Computed values

* LaRh6Ge3As (P-6m2), Pb substituting for Ge, 1 in 9: rev-vdW-DF2 density of states N(E) averaged over approximately EF ± 0.4 eV 0.418 states/eV per atom
* WV2O6 (No. 136), Au at the W position, on 1 of 4 sublattice sites: DFT-HSE06 (remark: doubtful: the cell isn't fully relaxed) density of states N(E) averaged over approximately EF ± 0.4 eV 0.062 states/eV per atom, spin polarisation in the vicinity of the Fermi level 97.97 %, net spin magnetization integrated over the cell 11 Bohr magnetons, maximum spin magnetic moment on a single atom 1.613 Bohr magnetons
* Pd9AgSn2 (No. 123): DFT-HSE06 density of states N(E) averaged over approximately EF ± 0.4 eV 0.520 states/eV per atom
* Nb6Mo5Mn (Immm), neutral H interstitial, 24-atom cell: DFT-HSE06 density of states N(E) averaged over approximately EF ± 0.4 eV 0.527 states/eV per atom